Computed values

AlB2N3 (space group P63/m, no. 176); rVV10; volume per atom 10.7 Å³/atom
RhNaS2 (space group P-3m1, no. 164); revTPSS; E_form -0.76 eV atom⁻¹
C2H4O2SSe (space group Pc, no. 7), at 1.5 GPa; rev-vdW-DF2; CBM effective mass 0.94 m_0
Cu5AgTa2Ti2 (space group P4mm, no. 99); DFT (r2SCAN); calculated band gap Eg 0.00 eV
TaPt2Ni (space group Pmmn); EAM (force field); arithmetic mean of the Voigt and Reuss shear moduli 49.77 GPa; Young's modulus (Voigt–Reuss–Hill average) 138.1 GPa; Poisson's ratio from the Hill-averaged bulk and shear moduli 0.387; speed of sound (longitudinal, polycrystalline) 3.878 km/s; speed of sound (shear waves, polycrystal) 1.665 km/s; Debye temperature ΘD from the average sound velocity 229.4 K
Bi2OS2 (space group P4/nmm, no. 129), at 2 GPa; rev-vdW-DF2; hole effective mass (harmonic mean over directions) 0.202 m_0
Ti2CuAl2 (space group I4mm), -2% biaxial strain in the (001) plane; DFT (r2SCAN); mean density of states in a window of roughly ±0.2 eV centred on EF 0.629 states/eV per atom; E_strain 6.426 meV/atom; average in-plane stress (tensile positive) -3.228 GPa
TiHfGe (space group P4/nmm, no. 129); PET-OMAD-S (machine-learned potential); volume per atom 17.3 Å³/atom
InAg3P2O8 (space group C2/m, no. 12), -1.5% biaxial strain parallel to (001); DFT (r2SCAN); E_strain 1.815 meV/atom; average in-plane stress (tensile positive) -1.479 GPa
Ag2Si3 (space group P-3m1, no. 164); AM05; volume per atom 17.7 Å³/atom
NbS2 (space group P63/mmc, no. 194), [11-20] axis strained by -3%, remaining dimensions unchanged; HSE06+D3(BJ); calculated band gap Eg 0.00 eV [lab value: unstrained NbS2 (phase not stated): band gap 0 eV (a metal, no gap)]
SrNa2Se2 (space group P-3m1, no. 164), +2% biaxial strain parallel to (11-20); hybrid DFT (HSE06); calculated smallest direct gap 3.169 eV; hole effective mass (harmonic mean over directions) 0.685 m_0; E_strain 3.784 meV/atom; average in-plane stress (tensile positive) 1.179 GPa
ordered KTa0.5Nb0.5O3 (space group Cm, no. 8); hybrid DFT (HSE06); CBM effective mass 0.58 m_0
GeSb3 (space group R-3m, no. 166); MS2; volume per atom 26.7 Å³/atom
ordered HfS0.5Se1.5 (space group P3m1, no. 156); rev-vdW-DF2; CBM effective mass 0.45 m_0
Sr2AuP (space group R3m); DFT (r2SCAN); arithmetic mean of the Voigt and Reuss shear moduli 16.82 GPa; Young's modulus (Voigt–Reuss–Hill average) 43.10 GPa; c11 60.25 GPa; c12 23.79 GPa; c13 19.18 GPa